DFT results

Cs3TaS4 (space group I-43m), on the lattice of Tl3TaS4 by DFT-LDA (remark: without LO-TO splitting) → highest zone-center phonon 431 cm-1